Calculated properties

At the HSE06@PBE level, SiO2 (Pna21) shows a calculated band gap of 7.54 eV. In the lab, SiO2 (amorphous, fused silica) shows a band gap of 8.9 eV.

At the PBEsol level, PdNi2(11-20) surface (P-3m1) (3.9 Å thin film) shows a net moment of 0.66 μB per atom.

At the SCAN level, the Pb_{In} defect in InNa3O2 (Pmmm) (sublattice concentration 1/4) shows a density of states within about 0.4 eV of the Fermi level of 0.229 states/eV per atom.

According to MACE-MPA-0 (machine-learned potential), a neutral Al-on-As antisite (next to 3 Al and 1 Ga) in GaAlAs2 (P3m1) (under -0.8% of biaxial strain in the (0001) plane, 36-atom cell, from the pure elements) has a defect formation energy of 2.39 eV.

At the PBE+rVV10L level, WC-type WN shows a density of states within about 0.2 eV of the Fermi level of 0.518 states/eV per atom and a mean Fermi velocity of 6.993 10⁵ m/s.

According to PBE, Al6P5As (Pmm2) has a volume of 21.3 Å³ per atom.

According to r²SCAN, TaNb2AsP2 (Cm) has a calculated band gap of 0.00 eV.

According to HSE06@PBE, Cs2SnI6(111) surface (Fm-3m) (13.9 Å thin film) has a calculated smallest direct gap of 1.205 eV.